Simulation summary

Task: estimate the r²SCAN+D4 result for Cd3Hg3SeS2Te3 in Cm.
Answer: enthalpy of mixing ΔH_mix from the R3m end members CdHgSeTe and CdHgSTe -0.657 meV per atom